DFT results

IGZO [R3m], interstitial magnesium atom, modeled as ordered, 1 x 10^20 defects per cm^3 of charge +2, ignoring phonon scattering by free carriers, mean over all directions
functional: PBEsol (partly with r2SCAN force constants) + T-matrix and Boltzmann transport
remark: the same calculation in r2SCAN missed its lab check on dopants that give free carriers; the defect's scattering is probably a little low; the real, disordered material conducts heat much less well
lattice thermal conductivity at 300 K (with only the defect's force-constant change, as if it had no mass): 18.5 W/(m K)

NaCl [Fm-3m], cleavage on the (100) plane, cut between atomic planes 2.80 Å apart, with Na and Cl outermost on both sides
functional: DFT-r2SCAN
remark: on a k-mesh that may miss the band edges
computed band gap (rigidly separated, far apart): 5.80 eV